Computed values

Q: What does rev-vdW-DF2 give for SiCl adsorbed on Ni-terminated δ-Ni2Si(100) (axes b < a < c) precovered with 3.8 SiCl per nm² (supercell area of 1.05 nm²)?
A: The shortest Si–Ni bond length between adsorbate and surface is 2.20 Å, the nearest-neighbor distance from adsorbate Si to surface Si is 2.71 Å and the Si-Cl bond length of the adsorbed species is 2.08 Å.